Within r²SCAN, an O atom (bonded to 1 In and 2 Ga; 3.05 Å from the defect) at an O vacancy holding one H (charge +1; as H on metal; the missing O was bonded to 2 Ga and 1 Zn; nearest metals Ga at 1.7 Å, Zn at 1.8 Å, Ga at 2.8 Å, Zn at 3.4 Å and Ga at 3.7 Å) in low-density amorphous InGaZnO4 (5.24 g/cm³) (remark: such values missed their lab check; a learned potential made the glass; the structure isn't a minimum in HSE06; includes a lasting rearrangement of the glass) is found to have a ¹⁷O quadrupolar coupling constant C_Q of 4.61 MHz and a ηQ of 0.74.